With HSE06 + transition-state theory with a kT/h prefactor, we obtain for a Si dangling bond back-bonded to three N atoms near the interface of Si3N4 on the polar faces of Al0.25Ga0.75N (1.0 Å into the amorphous Si3N4 from interface 2, the N face, (000-1), of Al0.25Ga0.75N against Si3N4, total charge 0, reaction: Si-H + H2O → Si-OH + H2) (remark: one path at one site in one model; not checked against measurements) a log10 of the zero-point-corrected forward rate per second (at 125 °C) of -7.4, a log10 of the zero-point-corrected forward rate per second (at 400 °C) of 1.2, a log10 of the zero-point-corrected reverse rate per second (at 125 °C) of -4.9 and a log10 of the zero-point-corrected reverse rate per second (at 400 °C) of 2.6. Calculations on an O vacancy near the interface of SiO2 on Si0.75Ge0.25(001) strained to Si (0.1 Å into the amorphous SiO2 from interface 1, total charge +1, reaction: Si-H-Si → Si-Si + H on a nearby anion) with HISS + transition-state theory with a kT/h prefactor (remark: one path at one site in one model; more than one step, with one saddle converged; not checked against measurements) yield a log10 of the zero-point-corrected forward rate per second (at 125 °C) of -12.0, a log10 of the zero-point-corrected forward rate per second (at 400 °C) of -1.6, a log10 of the zero-point-corrected reverse rate per second (at 125 °C) of -0.7 and a log10 of the zero-point-corrected reverse rate per second (at 400 °C) of 5.1. With r²SCAN + transition-state theory with a kT/h prefactor, we obtain for a regular Al-O bond near the interface of Al2O3-covered Si(001) (1.8 Å into the amorphous Al2O3 from interface 1, the upper (001) face of Si against Al2O3, total charge 0, reaction: Al-O + H2 → Al-H + H-O) (remark: one path at one site in one model; not checked against measurements) a log10 of the zero-point-corrected forward rate per second (at 125 °C) of -5.8, a log10 of the zero-point-corrected forward rate per second (at 400 °C) of 2.1, a log10 of the zero-point-corrected reverse rate per second (at 125 °C) of 8.2 and a log10 of the zero-point-corrected reverse rate per second (at 400 °C) of 10.4. Calculations on a silicon dangling bond back-bonded to three silicon atoms near the interface of HfSiO4 with Si(001) (0.5 Å into the Si from interface 2, the lower (001) face of Si against HfSiO4, total charge 0, reaction: Si-H + H2O → Si-OH + H2) with r²SCAN + transition-state theory with a kT/h prefactor (remark: one path at one site in one model; not checked against measurements) yield a log10 of the zero-point-corrected forward rate per second (at 125 °C) of -1.2, a log10 of the zero-point-corrected forward rate per second (at 400 °C) of 4.8, a log10 of the zero-point-corrected reverse rate per second (at 125 °C) of -8.9 and a log10 of the zero-point-corrected reverse rate per second (at 400 °C) of 0.2. With HSE06 + transition-state theory with a kT/h prefactor, we obtain for a twofold-coordinated N with a dangling bond (bonded to two Si) near the Si3N4/Si(001) interface (1.6 Å into the amorphous Si3N4 from interface 1, total charge +1, reaction: N-H → bare N + H in a nearby bond) (remark: one path at one site in one model; the bonds that change differ from those named; a carrier stays in the bands, so the reacting atoms have another charge; not checked against measurements) a log10 of the zero-point-corrected forward rate per second (at 125 °C) of -15.4 and a log10 of the zero-point-corrected forward rate per second (at 400 °C) of -3.6. With HISS + transition-state theory with a kT/h prefactor, we obtain for a regular Si–N bond near the nitrided SiO2/Si(001) interface (1.5 Å into the amorphous SiO2 from interface 1, total charge 0, reaction: Si-N + HCl → Si-Cl + H-N) (remark: one path at one site in one model; may include a change elsewhere in the stack; not checked against measurements) a log10 of the zero-point-corrected forward rate per second (at 125 °C) of -24.5, a log10 of the zero-point-corrected forward rate per second (at 400 °C) of -9.0, a log10 of the zero-point-corrected reverse rate per second (at 125 °C) of -18.3 and a log10 of the zero-point-corrected reverse rate per second (at 400 °C) of -5.3. With r²SCAN + transition-state theory with a kT/h prefactor, we obtain for a germanium dangling bond back-bonded to three germanium atoms near the interface of GeO2 with Ge(001) (0.9 Å into the Ge from interface 1, total charge 0, reaction: Ge-H → bare Ge + H in a nearby bond) (remark: one path at one site in one model; not checked against measurements) a log10 of the zero-point-corrected forward rate per second (at 125 °C) of -10.8, a log10 of the zero-point-corrected forward rate per second (at 400 °C) of -0.9, a log10 of the zero-point-corrected reverse rate per second (at 125 °C) of 4.0 and a log10 of the zero-point-corrected reverse rate per second (at 400 °C) of 7.8. Calculations on an O vacancy near the interface of HfO2/SiO2 on Si0.75Ge0.25(001) strained to Si (0.7 Å into the amorphous SiO2 from interface 1, the upper (001) face of Si0.75Ge0.25 against SiO2, total charge 0, reaction: Si-Si + HF → Si-F + H-Si) with r²SCAN + transition-state theory with a kT/h prefactor (remark: one path at one site in one model; not checked against measurements) yield a log10 of the zero-point-corrected forward rate per second (at 125 °C) of 1.1 and a log10 of the zero-point-corrected forward rate per second (at 400 °C) of 6.1. Calculations on a Si dangling bond (backed by three C) near the interface of SiO2 on 4H-SiC(11-20) (0.8 Å into the 4H-SiC from interface 1, total charge 0, reaction: Si-H + H2O → Si-OH + H2) with RPBE + transition-state theory with a kT/h prefactor (remark: one path at one site in one model; more than one step, with one saddle converged; the reactants have a lower arrangement; not checked against measurements) yield a log10 of the zero-point-corrected forward rate per second (at 125 °C) of -4.1 and a log10 of the zero-point-corrected forward rate per second (at 400 °C) of 3.1. Calculations on an O vacancy near the interface of amorphous La2O3 on amorphous HfO2 (2.3 Å into the amorphous HfO2 from interface 1, total charge +1, reaction: H in the O vacancy → the vacancy + H on a nearby anion) with HSE06 + transition-state theory with a kT/h prefactor (remark: one path at one site in one model; not checked against measurements) yield a log10 of the zero-point-corrected forward rate per second (at 125 °C) of -31.2 and a log10 of the zero-point-corrected forward rate per second (at 400 °C) of -12.9. Calculations on oxygen vacancy (V_O) in the vicinity of the Al2O3/GaN(0001) interface (1.1 Å into the amorphous Al2O3 from interface 2, the N face, (000-1), of GaN against Al2O3, total charge +2, reaction: among the atoms of H in the O vacancy + H on a nearby anion, a step that breaks N-H, Al-H, Al-O, Al-H and Al-O and forms N-Al, Al-H, Al-H and O-H) with HSE06 + transition-state theory with a kT/h prefactor (remark: one path at one site in one model; a more direct path may be much lower; not checked against measurements) yield a log10 of the zero-point-corrected forward rate per second (at 125 °C) of -1.6, a log10 of the zero-point-corrected forward rate per second (at 400 °C) of 4.6, a log10 of the zero-point-corrected reverse rate per second (at 125 °C) of -3.6 and a log10 of the zero-point-corrected reverse rate per second (at 400 °C) of 3.4. With HSE06 + transition-state theory with a kT/h prefactor, we obtain for a dangling bond of As3≡Ga• type near the In0.5Ga0.5As(110)/Al2O3 interface (1.2 Å into the In0.5Ga0.5As from interface 1, the upper (110) face of In0.5Ga0.5As against Al2O3, total charge 0, reaction: Ga• + H2 → Ga-H + H) (remark: one path at one site in one model; the released atom ends up bonded, not free; not checked against measurements) a log10 of the zero-point-corrected forward rate per second (at 125 °C) of 5.7 and a log10 of the zero-point-corrected forward rate per second (at 400 °C) of 8.9. Calculations on a Ga dangling bond (backed by three N) near the interface of SiO2 on the polar faces of GaN (0.7 Å into the GaN from interface 1, the Ga face, (0001), of GaN against SiO2, total charge 0, reaction: Ga• + H2S → Ga-SH + H) with LC-ωPBE + transition-state theory with a kT/h prefactor (remark: one path at one site in one model; the dangling bond's spin starts on another atom; a route with other bond changes is lower; the released atom ends up bonded, not free; not checked against measurements) yield a log10 of the zero-point-corrected forward rate per second (at 125 °C) of -9.3, a log10 of the zero-point-corrected forward rate per second (at 400 °C) of 0.0, a log10 of the zero-point-corrected reverse rate per second (at 125 °C) of -0.2 and a log10 of the zero-point-corrected reverse rate per second (at 400 °C) of 5.4. Calculations on a Si dangling bond (backed by two Si and one Ge, a centre of the Pb family) near the interface of SiO2 on Si0.5Ge0.5(001) coherently strained to Si (0.9 Å into the Si0.5Ge0.5 from interface 1, total charge 0, reaction: Si-H + HF → Si-F + H2) with RPBE + transition-state theory with a kT/h prefactor (remark: one path at one site in one model; not checked against measurements) yield a log10 of the zero-point-corrected forward rate per second (at 125 °C) of -3.1 and a log10 of the zero-point-corrected forward rate per second (at 400 °C) of 3.7. With HISS + transition-state theory with a kT/h prefactor, we obtain for a Ge dangling bond (backed by two Ge and one O) near the interface of HfO2 on Ge(001) (0.4 Å into the Ge from interface 2, the lower (001) face of Ge against HfO2, total charge 0, reaction: Ge-H → bare Ge + H in a nearby bond) (remark: one path at one site in one model; more than one step, with one saddle converged; not checked against measurements) a log10 of the zero-point-corrected forward rate per second (at 125 °C) of -10.9, a log10 of the zero-point-corrected forward rate per second (at 400 °C) of -1.0, a log10 of the zero-point-corrected reverse rate per second (at 125 °C) of 6.7 and a log10 of the zero-point-corrected reverse rate per second (at 400 °C) of 9.4. With RPBE + transition-state theory with a kT/h prefactor, we obtain for an O vacancy near the monoclinic-HfO2(001)/amorphous-SiO2 interface (6.0 Å into the amorphous SiO2 from interface 1, total charge 0, reaction: Si-Si + HCl → Si-Cl + H-Si) (remark: one path at one site in one model; the reactants have a lower arrangement; not checked against measurements) a log10 of the zero-point-corrected forward rate per second (at 125 °C) of -2.0 and a log10 of the zero-point-corrected forward rate per second (at 400 °C) of 4.3.